Computed values

When the (110) surface plane of MnNi2Al3 (space group P4/mmm) (4.0 Å slab) is calculated with PBEsol+SOC, the surface energy γ is 1.94 J m-2.
When a neutral O vacancy (5-fold site) in Ba2AgSbO6 (space group I4/m) (50-atom cell, from the pure elements) is calculated with r2SCAN+D3(BJ), the defect formation enthalpy ΔH_f is 1.51 eV.
We ran LDA+U on a thin film exposing the (100) face of Pb2SnS3 (slab thickness ca. 8 Å, Miller indices {110} referred to the underlying cubic lattice) and found that its ionisation energy is 4.77 eV.
We ran PBEsol on ordered Ni3Cu2Al0.5Ga0.5 (space group C2/m) and found that its average distance d_avg from Ga to the 8 nearest atoms is 2.423 Å and its average distance d_avg from Al to the 8 nearest atoms is 2.431 Å.
We ran HSE06 on the (110) surface of Hf4VN4 (space group I4/m) (4.9 Å film) and found that its computed energy band gap is 0.00 eV.
We ran r2SCAN+rVV10 on the (100) surface plane of TaNiGe (space group Pnma) (6.2 Å slab) and found that its near-Fermi-level density of states (DOS, window half-width ≈ 0.2 eV) is 0.972 states/eV per atom.
We ran r2SCAN+rVV10 on the (10-10) surface plane of CoMoAs2 (space group P6_3/mmc) (11.8 Å slab) and found that its work function Φ is 4.90 eV.
We ran r²SCAN on Ba2PdPH (space group P21/m) and found that its enthalpy of formation is -0.92 eV per atom.
We ran LDA+SOC on Cs2KMoBr3Cl3 (space group Fmm2) and found that its magnetization M is 0.30 Bohr magnetons per atom.
When SrMg2PtIn (space group I4mm) is calculated with PBEsol, the enthalpy of formation is -0.51 eV per atom.
We ran r²SCAN on Fe substituting for Ni in Nb4NiInC2 (space group P-6m2) (1 in 4) and found that its ΔE_sub is 0.64 eV.
We ran HSE12 on TaWGe (space group P-62m) and found that its computed energy band gap is 0.00 eV.
We ran r²SCAN on Pb substituting for Tl in Rb2NaTlF6 (space group Fm-3m) (1 in 4) and found that its a is 8.830 Å, its average distance from the impurity site to the 6 nearest atoms is 2.218 Å and its volume change per atom is 1.229 %.
When a neutral vanadium self-interstitial in VSnPtS6 (space group Cm) (periodic cell with 27 atoms) is calculated with r2SCAN+D3(BJ), the near-Fermi-level density of states (DOS, window half-width ≈ 0.4 eV) is 0.203 states/eV per atom, the near-E_F spin polarization is 88.08 %, the net μ_spin per cell is 8 Bohr magnetons and the maximum local spin moment is 1.879 Bohr magnetons.
We ran LDA+U+SOC on the (0001) surface of NpCl3 (space group P63/m) (4.2 Å film) and found that its ionisation energy is 6.44 eV.
We ran LDA on the (110) surface plane of Ti2CrRh (space group P4/mmm) (10.6 Å slab) (remark: doubtful) and found that its surface energy γ is 2.83 J m-2.